Calculated properties

ZnO (wurtzite), Ca content 8.33% of cation sites, stress-free, one quasi-random Zn44Ca4O48 cell, uniform polarization reversal through the layered hexagonal structure by r2SCAN+rVV10 → average displacement of the anions with respect to the cations 1.213 Å, effective anion charge averaged over the switching path -2.00 e
polar o-HfO2 with 6.25% of the cations replaced by Bi and 1.56% of the O sites left vacant as compensation, stress-free, one quasi-random Hf30Bi2O63 cell, uniform polarization reversal with oxygen crossing the cation planes, through Pbcm by r2SCAN+rVV10 → average displacement of the anions with respect to the cations 0.695 Å, effective anion charge averaged over the switching path -2.08 e
o-HfO2 (Pca21) with 12.5 cation % Al filled layer by layer into adjacent cation planes stacked along [001] and compensating vacancies at 3.12% of the O positions, stress-free, Hf28Al4O62 cell, uniform polarization reversal with oxygen crossing the cation planes, through Pbcm by r2SCAN+rVV10 → average displacement of the anions with respect to the cations 0.793 Å, effective anion charge averaged over the switching path -1.98 e
polar orthorhombic (Pca21) ZrO2 with Ce on 6.25% of the cation sites, with the dopants filling adjacent cation planes in turn, normal to the polar phase's b axis, stress-free, Zr30Ce2O64 cell, uniform polarization reversal with oxygen crossing the cation planes, through Pbcm by r2SCAN+rVV10 → average displacement of the anions with respect to the cations 0.716 Å, effective anion charge averaged over the switching path -2.03 e
polar orthorhombic (Pca21) HfO2 with Sn on 3.12% of the cation sites and uncompensated vacancies on 1.56% of the O sites, stress-free, one quasi-random Hf31SnO63 cell, uniform polarization reversal with oxygen crossing the cation planes, through Pbcm by r2SCAN+rVV10 → average displacement of the anions with respect to the cations 0.682 Å, effective anion charge averaged over the switching path -2.08 e
polar orthorhombic ZrO2 (S.G. 29, Pca21), 3.12% O site vacancies, uncompensated, stress-free, Zr32O62 cell, uniform polarization reversal through the tetragonal structure by r2SCAN+rVV10 → average displacement of the anions with respect to the cations 0.613 Å, effective anion charge averaged over the switching path -1.98 e
Pca2₁ HfO2 with In on 12.5% and Nb on 12.5% of the cation sites, stress-free, one quasi-random Hf24In4Nb4O64 cell, uniform polarization reversal through the tetragonal structure by r2SCAN+rVV10 (remark: the tetragonal structure is no minimum here, so the path may pass by others) → average displacement of the anions with respect to the cations 0.568 Å, effective anion charge averaged over the switching path -1.96 e
Pca2₁ Hf0.5Zr0.5O2 with Lu on 12.5% and Ta on 12.5% of the cation sites, stress-free, one quasi-random Hf12Zr12Lu4Ta4O64 cell, uniform polarization reversal with oxygen crossing the cation planes, through Pbcm by r2SCAN+rVV10 → average displacement of the anions with respect to the cations 0.693 Å, effective anion charge averaged over the switching path -2.03 e
polar o-ZrO2 with 6.25% of the cations replaced by Sc and 1.56% of the O sites left vacant as compensation, (111) film at +3% biaxial strain, one quasi-random Zr30Sc2O63 cell, uniform polarization reversal through the tetragonal structure by r2SCAN+rVV10 (remark: the polar phase is strongly distorted; the tetragonal structure is distorted) → average displacement of the anions with respect to the cations 0.429 Å, effective anion charge averaged over the switching path -1.95 e
polar orthorhombic (Pca21) ZrO2 with Ti on 6.25% of the cation sites, (111) film at -1% biaxial strain, one quasi-random Zr30Ti2O64 cell, uniform polarization reversal with the polar and spacer layers swapping roles by r2SCAN+rVV10 → average displacement of the anions with respect to the cations 0.589 Å, effective anion charge averaged over the switching path -1.98 e
HfO2:Zr (Pca2₁, Zr on 25% of cation sites), stress-free, one quasi-random Hf24Zr8O64 cell, uniform polarization reversal with oxygen crossing the cation planes, through Pbcm by r2SCAN+rVV10 → average displacement of the anions with respect to the cations 0.691 Å, effective anion charge averaged over the switching path -2.04 e
polar orthorhombic (Pca21) ZrO2 with Pb on 9.38% of the cation sites and compensating vacancies on 4.69% of the O sites, stress-free, one quasi-random Zr29Pb3O61 cell, uniform polarization reversal with the polar and spacer layers swapping roles by r2SCAN+rVV10 → average displacement of the anions with respect to the cations 0.454 Å, effective anion charge averaged over the switching path -1.96 e
polar orthorhombic (Pca21) HfO2 with Sr on 6.25% of the cation sites and compensating vacancies on 3.12% of the O sites, stress-free, one quasi-random Hf30Sr2O62 cell, uniform polarization reversal through the tetragonal structure by r2SCAN+rVV10 (remark: the tetragonal structure is distorted) → average displacement of the anions with respect to the cations 0.454 Å, effective anion charge averaged over the switching path -1.95 e
polar orthorhombic (Pca21) HfO2 with Gd on 6.25% of the cation sites and Ta on 6.25% of the cation sites, stress-free, one quasi-random Hf28Gd2Ta2O64 cell, uniform polarization reversal through the tetragonal structure by r2SCAN+rVV10 → average displacement of the anions with respect to the cations 0.571 Å, effective anion charge averaged over the switching path -1.95 e
(Zn, V)-codoped w-AlN with Zn on 25% and V on 12.5% of cation sites, stress-free, one quasi-random Al30Zn12V6N48 cell, uniform polarization reversal through the layered hexagonal structure by r2SCAN+rVV10 → average displacement of the anions with respect to the cations 1.205 Å, effective anion charge averaged over the switching path -2.99 e
Hf0.5Zr0.5O2 in the polar orthorhombic Pca2_1 structure with Al replacing 6.25% and Si replacing 3.12% of the cations, charge-balanced by vacancies on 1.56% of the O sites, stress-free, one quasi-random Zr15Hf14Al2SiO63 cell, uniform polarization reversal with oxygen crossing the cation planes, through Pbcm by r2SCAN+rVV10 (remark: the polar phase is strongly distorted) → average displacement of the anions with respect to the cations 0.854 Å, effective anion charge averaged over the switching path -2.01 e